Cu2ZnSiS4 [Pc], -4.5% biaxial strain in the (001) plane, other dimensions held | evGW0@PBEsol | calculated energy band gap: 2.96 eV [experiment: unstrained Cu2ZnSiS4 (α, orthorhombic): band gap = 3.04 eV]
NiAuBaF6 [C2] | PBEsol (remark: doubtful: the cells may be in different spin or electronic states, so their differences needn't come from the stated change) | net magnetization: 0.11 μB per atom